Simulation summary

## Ta at the Σ3(112)[1-10] symmetric tilt GB in fcc Rh, substitutional (Rh replaced), solute loading 1.41 atoms per nm²
PBEsol + Landauer transport results
remark: the same calculation in r2SCAN missed its lab check on pure metals' clean boundaries; the solute hardly binds there; the solute's site lies off the boundary plane; may not be converged
excess specific resistance relative to the clean boundary: 0.063 fΩ m²
resistance-area product: 0.448 fΩ m²
average electron reflection coefficient: 50.7 %
area-normalised Landauer conductance, G/A: 1.131 ×10¹⁵ S/m²

## Zn-doped Σ9 (114)[1-10] symmetric tilt grain boundary in bcc W, substitutional (W replaced), solute loading 2.35 atoms per nm²
PBEsol + Landauer transport results
remark: the same calculation in r2SCAN missed its lab check on pure metals' clean boundaries; may not be converged
excess specific resistance relative to the clean boundary: -0.020 fΩ m²
resistance-area product: 1.21 fΩ m²
average electron reflection coefficient: 53.5 %
area-normalised Landauer conductance, G/A: 0.4429 ×10¹⁵ S/m²

## Ti at the Σ3 (111)[1-10] symmetric tilt grain boundary (coherent twin) in fcc Al, substituting for Al, 2.89 solute atoms per nm²
r2SCAN + Landauer transport results
remark: this method missed its lab check on pure metals' clean boundaries; the solute hardly binds there; the solute's site lies off the boundary plane; may not be converged
excess specific resistance relative to the clean boundary: 0.332 fΩ m²
resistance-area product: 0.468 fΩ m²
average electron reflection coefficient: 39.6 %
area-normalised Landauer conductance, G/A: 0.8454 ×10¹⁵ S/m²

## interstitial F at the Σ3 (112)[1-10] symmetric tilt grain boundary in L12 Al3Sc, solute coverage of 1.22 nm⁻²
PBEsol + Landauer transport results
remark: the same calculation in r2SCAN missed its lab check on pure metals' clean boundaries; may not be converged
excess specific resistance relative to the clean boundary: -0.010 fΩ m²
resistance-area product: 1.73 fΩ m²
average electron reflection coefficient: 49.3 %
area-normalised Landauer conductance, G/A: 0.2859 ×10¹⁵ S/m²

## Ag substituting for Al at the Σ5 (310)[001] symmetric tilt grain boundary in θ-CuAl2, solute coverage of 2.2 nm⁻²
PBEsol + Landauer transport results
remark: the same calculation in r2SCAN missed its lab check on pure metals' clean boundaries; may include another fault beside the boundary; may not be converged
excess specific resistance relative to the clean boundary: 0.121 fΩ m²
resistance-area product: 0.568 fΩ m²
average electron reflection coefficient: 35.2 %
area-normalised Landauer conductance, G/A: 0.6195 ×10¹⁵ S/m²

## Ni at the Σ27 (115)[1-10] symmetric tilt grain boundary in fcc Cu, substituting for Cu, 1.0 solute atoms per nm²
r2SCAN + Landauer transport results
remark: this method missed its lab check on pure metals' clean boundaries; may depend on the cell's size; the solute hardly binds there; the solute's site lies off the boundary plane; may not be converged; the boundary changed form in its last relaxation
excess specific resistance relative to the clean boundary: 0.010 fΩ m²
resistance-area product: 0.132 fΩ m²
average electron reflection coefficient: 13.0 %
area-normalised Landauer conductance, G/A: 0.9833 ×10¹⁵ S/m²

## tungsten substituted for silicon at the (101) twin boundary in MnP-structured NiSi, solute coverage of 0.99 nm⁻²
r2SCAN + Landauer transport results
remark: this method missed its lab check on pure metals' clean boundaries; a lower structure may exist; may not be converged
excess specific resistance relative to the clean boundary: 0.2 fΩ m²
resistance-area product: 1.88 fΩ m²
average electron reflection coefficient: 54.0 %
area-normalised Landauer conductance, G/A: 0.2871 ×10¹⁵ S/m²

## P substituting for Co at the Σ3 (112)[1-10] symmetric tilt grain boundary in fluorite CoSi2, 0.96 solute atoms per nm²
LAK + Landauer transport results
remark: the same calculation in r2SCAN missed its lab check on pure metals' clean boundaries; may not be converged
excess specific resistance relative to the clean boundary: -0.38 fΩ m²
resistance-area product: 1.43 fΩ m²
average electron reflection coefficient: 53.5 %
area-normalised Landauer conductance, G/A: 0.3745 ×10¹⁵ S/m²

## Σ9 (221) symmetric tilt grain boundary about the [1-10] axis in CsCl-type NiAl with W in place of Al, solute coverage of 1.35 nm⁻²
PBEsol + Landauer transport results
remark: the same calculation in r2SCAN missed its lab check on pure metals' clean boundaries; a lower structure may exist; may not be converged
excess specific resistance relative to the clean boundary: 0.1 fΩ m²
resistance-area product: 1.16 fΩ m²
average electron reflection coefficient: 55.4 %
area-normalised Landauer conductance, G/A: 0.4754 ×10¹⁵ S/m²

## Co substituting for Ru at the Σ9 (221)[1-10] symmetric tilt grain boundary in CsCl-type RuAl, 3.75 solute atoms per nm²
LDA + Landauer transport results
remark: the same calculation in r2SCAN missed its lab check on pure metals' clean boundaries; the functionals differ widely on the added resistance; what a magnetic solute adds depends strongly on the functional; the functionals differ on the solute's moment; may not be converged
excess specific resistance relative to the clean boundary: 0.13 fΩ m²
resistance-area product: 0.946 fΩ m²
average electron reflection coefficient: 56.6 %
area-normalised Landauer conductance, G/A: 0.5986 ×10¹⁵ S/m²

## F at the Σ3(112)[1-10] symmetric tilt GB in fcc Ir, substitutional (Ir replaced), solute loading 1.38 atoms per nm²
PBEsol + SOC + Landauer transport results
remark: the same calculation in r2SCAN missed its lab check on pure metals' clean boundaries; may not be converged
excess specific resistance relative to the clean boundary: 0.056 fΩ m²
resistance-area product: 0.658 fΩ m²
average electron reflection coefficient: 55.5 %
area-normalised Landauer conductance, G/A: 0.8447 ×10¹⁵ S/m²

## Al impurity in the Σ = 7 (0001) twist grain boundary of hcp ruthenium, substitutional (Ru replaced), solute loading 2.26 atoms per nm²
LAK + Landauer transport results
remark: the same calculation in r2SCAN missed its lab check on pure metals' clean boundaries; may not be converged
excess specific resistance relative to the clean boundary: 0.174 fΩ m²
resistance-area product: 0.807 fΩ m²
average electron reflection coefficient: 57.8 %
area-normalised Landauer conductance, G/A: 0.7156 ×10¹⁵ S/m²